DFT results

Calculations on a thin (010)-oriented layer of CdHgZnTe$_3$ (about 9 Å thick ({100} on the underlying tetragonal axes), with Se for the outermost Te) with GGA-PBEsol yield a computed smallest direct gap of 0.849 eV.